Computed values

r2SCAN meta-GGA run on PdAsSe (space group Pca21) finished: E_form = -0.38 eV atom⁻¹
Our DFT code (PBEsol) run on Si: silicon with 3 Ag and 1 H added, structure 601cf1 finished: energy relative to the starting structure = -1.61 eV
HSE06 hybrid DFT run on PbCd(BO3)2 (space group R-3) finished: computed minimum direct band gap = 3.44 eV
r2SCAN meta-GGA run on Cu3Au-type TiIr3 finished: computed E_g = 0.00 eV
r2SCAN+D4 run on TiOCl (space group Pmmn) finished: net magnetization = 0.00 μ_B/atom
VASP (PBEsol with hybrid band edges) run on GaSb with 20% GaAs, doped with 10^15.3 cm⁻³ Zn, grown at 550 °C with anion share 0.42 finished: log₁₀ of the free-hole density n_h in cm⁻³ = 17.20, acceptor level above the valence band maximum = 0.0130 eV, supersaturation Δμ = -1.22 eV
HSE06 hybrid DFT run on Sc4O4SeS (space group P-3m1) finished: computed E_g = 2.11 eV
RPBE run on Fe2PdCuSb2 (001) (space group Pmma) finished: E_ads(H) from RPBE = 0.66 eV, ΔE_ads(CO) at the RPBE level = -0.37 eV, DFT-RPBE adsorption energy of atomic hydrogen minus that of CO = 1.04 eV